DFT results

With BEEF-vdW, we obtain for RbY2InS4 in P-6m2, hexagonal a directionally averaged hole effective mass (harmonic mean) of 1.050 m0, a modulus of rigidity (Hill average) of 23.78 GPa, a Young's modulus (Voigt–Reuss–Hill average) of 59.95 GPa, an elastic constant C11 of 78.62 GPa and an elastic constant C12 of 25.48 GPa.
Calculations on Ti3Rh2Ag in P4/mmm, tetragonal with rev-vdW-DF2 yield an E_form of -0.5 eV per atom.
With r2SCAN+SOC, we obtain for BaPbC4N4S4 in C2, monoclinic a volume of 20 A^3/atom.
Calculations on TeSnO4 in P213, cubic with ωB97X yield a calculated E_g (direct) of 7.471 eV.
Calculations on BaTa2O6 in P-31m (+3% biaxial strain in the (11-20) plane) with r²SCAN yield a volume of 16 A^3/atom.
Calculations on YPdCd4 in F-43m, cubic with HSE06 yield an E_form of -0.3 eV per atom.
With HSE06, we obtain for MgFe2O3 in C2/m, monoclinic (remark: not the ground state; doubtful) a calculated bandgap energy of 2.7 eV.
With PBEsol, we obtain for Al3Ge in Fm-3m (remark: without LO-TO splitting) a maximum zone-center phonon frequency (no LO-TO splitting) of 238 cm-1.